Calculated properties

formula; symmetry; theory; remark; energy of formation [eV per atom]
RbCd2AsS; I-4m2; PET-MAD-S 1.6 (machine-learned potential); -; -0.62
TaNb2AsO10; Pm; optB86b-vdW; doubtful: it includes the strain energy of another functional's geometry; -2.39